First-principles data

Compound	Symmetry	Case	Functional	Result
PdRuGd	Imma	-	PET-OMat-S (machine-learned potential)	bulk modulus 144 GPa
ZrTiMn2Co2	Imm2	1 + 1 superlattice	PET-OMat-S (machine-learned potential)	volume 13.4 Å³/atom
Cr2WReTa4	Pmm2	-	DFT-r2SCAN	energy of formation -0.10 eV/atom
WVLa2N4	P4/mmm	m/n superlattice, m = 1, n = 1	HISS	density of states within about 0.4 eV of the Fermi level 0.282 states/eV per atom